DFT results

crystal	symmetry	method	result
La4SiSbSe2	P2/m	r2SCAN+rVV10	Re(ε) at 633 nm 6.0; optical dielectric constant (imaginary part, 633 nm) 6.5
Sr2PdZrO6	P21/c	r2SCAN	B_0 170 GPa
IrBrF2	C2/m	r2SCAN+SOC	valence-band spin splitting 0.00 meV; spin-splitting coefficient α_VB 0.00 eV Å; spin splitting of the conduction band 0.00 meV; spin-splitting coefficient α_CB 0.00 eV Å
La6Ga2Bi	Immm	r2SCAN	N(E_F) with SOC 0.77 per eV per atom
Li3MnSbO6	C2	HSE06	calculated band-gap energy 4.2 eV
Sc8PdAg2	C2/m	r2SCAN	palladium electric field gradient (V_zz) -5.11 ×10²¹ V/m²; EFG asymmetry (Pd) 0.49; modulus of the palladium nuclear quadrupole coupling e²Qq/h 81.5 MHz; highest NQR transition frequency for Pd 23.4 MHz; silver electric field gradient (V_zz) -8.45 ×10²¹ V/m²; EFG asymmetry (Ag) 0.32
Y2Nb4Al3C3	C2/c	r2SCAN	plasma energy 2.04 eV; r.m.s. Fermi speed 2.34 ×10⁵ m/s; electrical resistivity times electron MFP 30.4 ×10⁻¹⁶ Ω m²; plasma frequency along the direction where it is lowest 1.84 eV; maximum plasma frequency 2.33 eV; ρλ product along the best axis 23.9 ×10⁻¹⁶ Ω m²
HfGa	Pbcm	r2SCAN	Hf 5d electron count per atom (filled states) 3.0; occupied Hf 5d band center relative to the Fermi level -2.05 eV; Ga 4s electron count per atom (filled states) 1.0; occupied Ga 4s band center relative to the Fermi level -6.74 eV; Ga 4p electron count per atom (filled states) 2.3; occupied Ga 4p band center relative to the Fermi level -2.88 eV
C9H15BN8	P-1	r2SCAN+rVV10	C 2p electron count per atom (filled states) 2.7; occupied C 2p band center relative to the valence band maximum -4.64 eV; H 1s electron count per atom (filled states) 0.7; occupied H 1s band center relative to the valence band maximum -5.20 eV; B 2p electron count per atom (filled states) 2.1; occupied B 2p band center relative to the valence band maximum -2.45 eV
BaCuZnSi2	I-4m2	r2SCAN	ΔE_f -0.3 eV per atom
NbW2Mo	Fm-3m	r2SCAN	absorption cross section per unit volume of a small sphere in water from 400 to 700 nm 11 μm²/μm³; absorption cross section per unit volume of a small sphere in water from 700 to 1350 nm 3.9 μm²/μm³
ScPdPtSn	F-43m	r2SCAN	CIELAB lightness L* 74; CIELAB red-green coordinate a* 9; CIELAB b* 15; C* (CIELAB color) 18
Au6GaSb2	C2/m	r2SCAN	Im ε_inter at ħω = 3 eV 9.5; Im ε_inter at ħω = 5 eV 5.0
YHSe	P-6m2	r2SCAN	⟨V_Bader⟩(Y) 14.1 Å^3; ⟨V_Bader⟩(H) 7.8 Å^3; ⟨V_Bader⟩(Se) 28.1 Å^3
CaLaAgTeSe2	Cmcm	r2SCAN+rVV10	closest Ag–Se contact distance 2.62 angstrom; closest Ag–Te contact distance 2.78 angstrom; closest La–Se contact distance 3.01 angstrom; closest Ca–Se contact distance 3.09 angstrom
C10H10BrNS	P-1	r2SCAN+rVV10	modulus of the sulfur nuclear quadrupole coupling e²Qq/h 27.6 MHz; highest NQR transition frequency for S 14.3 MHz; bromine electric field gradient (V_zz) 3.39 ×10²¹ V/m²; EFG asymmetry (Br) 0.23; modulus of the bromine nuclear quadrupole coupling e²Qq/h 25.3 MHz; highest NQR transition frequency for Br 12.8 MHz
GdMn12	Imm2	r2SCAN	Gd 5d electron count per atom (filled states) 2.5; occupied Gd 5d band center relative to the Fermi level -2.23 eV; Gd 4f electron count per atom (filled states) 7.0; occupied Gd 4f band center relative to the Fermi level -5.38 eV; Mn 3d electron count per atom (filled states) 5.6; occupied Mn 3d band center relative to the Fermi level -3.38 eV
Sc4Ni2PtCu	R-3m	r2SCAN	Re(ε) at 633 nm -2.3; optical dielectric constant (imaginary part, 633 nm) 7.2
Ti6C4Bi	Cmcm	r2SCAN	⟨ε_2^inter⟩ (800–2500 nm) 30
Sc2IBr2	C2/m	r2SCAN+rVV10	calculated minimum direct band gap with spin-orbit coupling 0.86 eV
Ni4Rh	I4/m	r2SCAN	CIELAB lightness L* 86; CIELAB red-green coordinate a* 2; CIELAB b* -1; C* (CIELAB color) 2
filled skutterudite CeRu4As12	-	r2SCAN	Ce 5d electron count per atom (filled states) 2.0; Ce 4f electron count per atom (filled states) 1.2; occupied Ce 4f band center relative to the Fermi level -0.70 eV; Ru 4d electron count per atom (filled states) 7.4; occupied Ru 4d band center relative to the Fermi level -2.23 eV; As 4s electron count per atom (filled states) 1.6
Cr3RhTe8	R-3m	r2SCAN+rVV10	ΔE_f -0.3 eV per atom
MnNi2Pd6	C2/m	r2SCAN	⟨V_Bader⟩(Mn) 10.6 Å^3; ⟨V_Bader⟩(Ni) 11.5 Å^3; ⟨V_Bader⟩(Pd) 15.6 Å^3